low-density non-crystalline InGaZnO₄ (mass density 5.53 g/cm³), O atom (neighbours Ga at 1.93 Å (which has 4 O), Ga at 1.96 Å (4 O), Ga at 1.97 Å (4 O), Ga at 2.13 Å (5 O); 2.21 Å from the defect) at an O vacancy (charge +2; the missing O was bonded to 2 Ga and 1 Zn; nearest metals Ga at 1.8 Å, Zn at 2.0 Å, Ga at 2.1 Å, Ga at 3.3 Å and Ga at 3.7 Å) / r2SCAN ΔSCF (remark: not checked against measurements; a learned potential made the glass; without the cell's charged background, about 0.2 eV higher per unit of positive charge) / core-level O 1s binding-energy shift (relative to its element's mean in the defect-free film) 1.53 eV
W(001)/orthorhombic Hf₀.₅Zr₀.₅O₂/W(001) stack with 6.0 extra O atoms per nm², O atom (bonded to 2 Zr at 2.10 to 2.33 Å and 2 Hf at 2.15 to 2.20 Å; 4.1 Å into the orthorhombic Hf0.5Zr0.5O2 from the electrode's outer plane that the polarization points towards) in a stack / r2SCAN ΔSCF (remark: atoms' shifts narrowly missed their lab check; one small model of the interface; the stack has a lower, rebuilt form; the shift's zero is unsure by a few tenths of an eV) / core-level O 1s binding-energy shift (relative to the mean line 3 to 5.5 Å from the metal in the orthorhombic Hf0.5Zr0.5O2) 0.35 eV
amorphous In-Ga oxide (In:Ga = 2:1), hydroxyl's O at interstitial H (charge +1) / r2SCAN ΔSCF (remark: a learned potential made the glass; without the cell's charged background, about 0.2 eV higher per unit of positive charge; some sites include a lasting rearrangement of the glass) / core-level O 1s binding-energy shift (relative to its element's mean in the defect-free film, mean over 8 sites) 1.58 eV / core-level O 1s binding-energy shift (relative to its element's mean in the defect-free film, lowest of 8 sites) 1.12 eV / core-level O 1s binding-energy shift (relative to its element's mean in the defect-free film, highest of 8 sites) 2.08 eV / core-level O 1s binding-energy shift (relative to its element's mean in the defect-free film, mean over the 3 sites where it's bonded to 3 In) 1.62 eV / core-level O 1s binding-energy shift (relative to its element's mean in the defect-free film, mean over the 3 sites where it's bonded to 1 In and 2 Ga) 1.80 eV
clean (101̄0)-oriented GaN surface, O atom (in C2H5O; bonded to C, and to Ga of the surface) of reacted EtOH (split into C2H5O (on Ga) and H (on N)), coverage 1.01 per nm² / r2SCAN ΔSCF on r2SCAN+rVV10 geometries (remark: not checked against measurements; other products may be lower) / core-level O 1s binding-energy shift (relative to O bonded to H and C in gaseous EtOH) -3.39 eV / initial-state part of the O 1s shift (relative to O bonded to H and C in gaseous EtOH) -0.74 eV / final-state (screening) part of the O 1s shift (relative to O bonded to H and C in gaseous EtOH) -2.65 eV